Simulation summary

We ran r²SCAN on Cu3Ni (Cmmm, No. 65) and found that its volumetric mass density is 9.24 g/cm3. We ran r²SCAN on Ni4SrAs3 (P4/mmm, No. 123) and found that its C11 is 166 GPa, its C12 is 61.4 GPa, its C13 is 77.7 GPa, its C33 is 99.7 GPa, its C44 is 30.3 GPa and its C66 is 20.4 GPa. We ran r²SCAN on Cu3AsF12 (Im-3m, No. 229) and found that its plasma frequency is 1.10 eV, its root-mean-square Fermi velocity is 1.26 ×10⁵ m/s and its ρ0λ product is 51.8 ×10⁻¹⁶ Ω m². We ran r2SCAN+rVV10 on C10H18N2O7Zn (P-1, No. 2) and found that its electron effective mass at 7° from the a axis is 3.0 m₀ and its electron effective mass at 7° from the b axis is 5.7 m₀. We ran r2SCAN+rVV10 on SrSe4Br6 (P-1) and found that its calculated electronic band gap is 1.75 eV. We ran r²SCAN on Rh5TiSc4 (P4/mmm, No. 123) and found that its bulk modulus B0 is 155 GPa. When Pu6P5Cl (C2/m, No. 12) is calculated with r²SCAN, the number of 6d electrons per plutonium atom in filled states is 2.2, the mean energy of the filled plutonium 6d states measured from the Fermi level is -3.39 eV, the number of 5f electrons per plutonium atom in filled states is 5.3, the mean energy of the filled plutonium 5f states measured from the Fermi level is -1.11 eV, the number of 3p electrons per phosphorus atom in filled states is 3.5 and the mean energy of the filled phosphorus 3p states measured from the Fermi level is -2.54 eV. When Pt3NiCaB (Cmmm, No. 65) is calculated with r²SCAN, the modulus of the Ni atomic spin moment with SO coupling is 0.74 μ_B. We ran r2SCAN+rVV10 shifted to the HSE06 gap on CaSr2Ba3Te6 (C2/m, No. 12) and found that its refractive index along the b axis at 589 nm is 2.55, its real part of the refractive index at 589 nm with the electric field 49° off the a axis is 2.55 and its refractive index at 589 nm at 36° to the c axis is 2.56. When CuMg30ZnO32 (Pmmm) is calculated with r2SCAN+U, the ΔEf is -2.93 eV per atom. We ran r²SCAN on Al4ZrSc5 (P4/mmm, No. 123) and found that its mean atomic volume is 20.1 A^3/atom. When Cu7SrO12 (Im-3, No. 204) is calculated with r²SCAN, the bulk modulus B0 is 193 GPa.